## Cs2K2OsO4 [C2/m]
PBEsol results
mean electron effective mass: 1.79 electron masses